crystal & space group & system & method & result \\
\hline
SrNi2Ge & P63/mmc & Cu substituting for Ni, 1 in 16 & GGA-PBEsol & ΔE_sub 0.27 eV \\
trigonal TlNiGaF₆ & P312, no. 149 & - & r2SCAN+rVV10 & maximum local spin moment 1.760 Bohr magnetons \\